Computed values

According to DFT (PBEsol), neutral Ti_Nb (next to 6 Si and 4 Ti) in TiNb₂TaSi₄ (Pmm2, No. 25) (32-atom supercell, elemental reference states) has a formation energy of -0.2 eV.
According to DFT (r2SCAN), CdMgZn₂O₄ (Amm2, No. 38) has a calculated band gap of 1.1 eV.
At the PET-OMat-S (machine-learned potential) level, Ba4Pd8PN3Sb4 (I4mm) shows a formation energy of -0.3 eV/atom.
Measurements on Ga0.25Al0.75As (alloy, F-43m) find a band gap of 2.0 eV (300 K, indirect, Schottky barrier photoresponse). At the B3LYP level, Al₃GaAs₄ (P4̄3m, No. 215) shows a calculated band gap of 2.4 eV.
At the DFT (PBE) level, a neutral O interstitial in RuO2 (P42/mnm) (24-atom cell) shows a density of states within about 0.4 eV of the Fermi level of 0.624 states/eV per atom.
According to DFT (PBEsol), Se_I in CaH₁₂O₆I₂ (P321, No. 150) (substitution level 1/4) has a lattice constant a of 8.348 Å, a lattice constant c of 3.930 Å, a mean distance from the doped site to its 6 nearest neighbours of 2.404 Å and a change in volume per atom of -3.236 %.
At the DFT (PBE) level, In_Bi in Sr₄Bi₃ (I4̄3d, No. 220) (8.33% In substitution) (remark: doubtful: the cells may differ in a second way, such as a distortion that only some of them made, so their differences needn't come from the stated change) shows a density of states within about 0.4 eV of the Fermi level of 0.334 states/eV per atom.
According to MACE-MPA-0 (machine-learned potential), Al₆GaBAs₈ (P3m1, No. 156) has an elastic constant C44 of 26.50 GPa and a highest zone-centre vibration of the computed cell of 408.7 cm⁻¹.
At the PBE+D3(BJ) level, As substituting for Se (site 2 of 3) in Hf2Se3Te (P3m1) (1 in 12) shows a lattice constant a of 3.740 Å, a lattice constant c of 12.33 Å, a mean distance from the doped site to its 3 nearest neighbours of 2.644 Å and a change in volume per atom of -1.401 %.
At the hybrid DFT (HSE06) level, neutral Va_Zr in ZrTiS₄ (P3̄m1, No. 164) (24 atoms per supercell) (remark: doubtful: the moment doesn't fit the electron count, so bands are partly filled on this k-mesh) shows a calculated widest gap near the Fermi level of 0.222 eV, a calculated gap between filled and empty levels of 0.000 eV, a net spin moment of the cell of 1 μB and a largest spin moment on one atom of 0.119 μB.
At the PBE+D3(BJ) level, TiSnS₂Se₂ (P2/m, No. 10) shows a density of states within about 0.2 eV of the Fermi level of 0.246 states/eV per atom.
As measured, SiO2 (amorphous) has an ionisation energy of 9.4 eV. At the DFT (PBE) level, the (010) surface of SiO2 (Cc) (8.8 Å film) shows an ionization potential of 6.6 eV.
According to Stillinger-Weber (force field), CdZn₃Se₄ (Cm, No. 8) has a volume of 24 Å³/atom.
At the PET-OMat-S (machine-learned potential) level, a neutral Ge-on-Si antisite (site 1 of 2) in SnGeSiN4 (Pm) (28-atom cell, from the pure elements) shows a formation energy of 2.0 eV.
According to DFT (LDA), the (010) surface of Fe2CoNi (Cm) (5.0 Å film) has a work function of 4.2 eV.
At the DFT (PBEsol) level, a (001)-oriented surface of MoFe₂B₄ (Immm, No. 71) (film thickness 18.8 Å) shows a magnetic moment of 0.3 μB/atom.